Computed values

ScMnPdPt in Pmmm by r²SCAN => Mn quadrupolar coupling constant CQ (absolute value) 15.3 MHz, highest Mn NQR frequency 4.20 MHz, Pd-site Vzz -6.95 ×10²¹ V/m², η of the EFG at Pd 0.40, Pd quadrupolar coupling constant CQ (absolute value) 111 MHz, highest Pd NQR frequency 32.3 MHz